compound & symmetry & system & method & remark & result \\
\hline
matlockite-type SrFBr & P4/nmm & - & PBE+D3(BJ) & - & calculated E_g^dir 4.991 eV \\
Sc4YN5 & I4/m & (110) biaxial strain, ε = -2% & PET-MAD-S 1.6 (machine-learned potential) & without LO-TO splitting & ω_max(Γ) 584 cm-1 \\